Computed values

[LC-ωPBE-D3(BJ)/SMD//B3LYP-D4] the aqueous cleavage of the Si-N bond of Si(OSi(OH)3)(OH)2-NHSiH3 (a cluster model of nitride with silica on it) by HF with H3O⁺, 3 further explicit waters, etchant at 1 mol/L, its parts already together, associative path (remark: this method missed its lab check; the change with temperature is unreliable; ωB97M-V's Si-N barriers are far below those from measured etch rates): log10 of the Eyring rate per bond in s⁻¹ (80 °C, 1 mol/L of preassociated etchant) = 6.0
[r²SCAN+rVV10] amorphous SiO₂ slab bearing 4.1 OH per square nanometer of surface, band of the antisymmetric deformation of CH3 bonded to N (4 modes per cell) at the reacting site after the step O-H* + O-Hf(C5H5)(NMe2)2* → (O)2Hf(C5H5)(NMe2)* + HNMe2 (earlier: HfCp(NMe2)3 binds at O-H and loses NMe2 as HNMe2), 1.5 nm² cell (remark: not checked against measurements; one small patch, and a learned potential made the glass; the product may have lower forms): infrared intensity (per cell, field normal to the surface) = 7.3 km/mol
[RPBE//rev-vdW-DF2] CH₃NCH–TiSi₂(131) adsorption system (Strukturbericht C54 substrate, Si/Ti termination, Miller indices in the a < b < c setting) (remark: the same calculation in rev-vdW-DF2 missed its lab check): formation energy (against CH4(g), NH3(g) and H2(g)) = 2.38 eV
[r2SCAN] a-In–Ga–Zn–O with cation ratio In:Ga:Zn = 1:2:1, O atom (bonded to 3 Ga; 3.93 Å from the defect) at interstitial H (charge +1; as a hydroxyl; nearest metals In at 2.5 Å, Ga at 2.5 Å, In at 2.6 Å, Ga at 3.0 Å and Ga at 3.0 Å) (remark: not checked against measurements; a learned potential made the glass; includes a lasting rearrangement of the glass; without the cell's charged background, about 0.2 eV higher per unit of positive charge; with the core hole its sign may differ): initial-state O 1s binding-energy shift (relative to its element's mean in the defect-free film) = 0.54 eV, initial-state O 1s binding-energy shift (relative to the same atom without the defect) = 0.06 eV
[r²SCAN-D4//ωB97X-D3(BJ)] gas-phase ion-pair formation e⁻ + BCl2(OMe) → BCl2⁺ + OCH3⁻ + e⁻ (remark: not checked against measurements): thermochemical threshold energy at 0 K = 11.53 eV
[optB88-vdW//rev-vdW-DF2] the reaction MoO2Br2* + Zn* → MoO2Br* + ZnBr* on Mo(110) (remark: this method puts whole depositions too far uphill): reaction energy (each species adsorbed separately) = 0.35 eV
[ωB97M(2)//PBE0-D3(BJ)] the gas-phase reaction [GaH2(OiPr)]2 → 2 GaH2(OiPr) (remark: not checked against measurements): dissociation enthalpy at 298 K = 194.3 kJ/mol
[DD-RSH-CAM + a hydrogenic model with r²SCAN's band mass] indium gallium zinc oxide [R3m], Y substitutional on Zn (YZn) (remark: the host's gap may be too wide; this method missed its lab check): transition level above valence band (+1/0) = 4.44 eV, transition level below conduction band (+1/0) = 0.03 eV